DFT results

At the r2SCAN meta-GGA level, a defect pair of fluorine substituting for oxygen and fluorine substituting for oxygen in C-type Sc₂O₃ (charge state 0) (remark: such values missed their lab check, which had only other elements) shows a Sc 2p initial-state CLS (binding-energy scale, perfect-crystal reference) of one atom at a distance of 4.0 Å from the defect centre of -0.41 eV and a Sc 2p initial-state CLS (binding-energy scale, perfect-crystal reference) of one atom at a distance of 4.8 Å from the defect centre of -0.29 eV.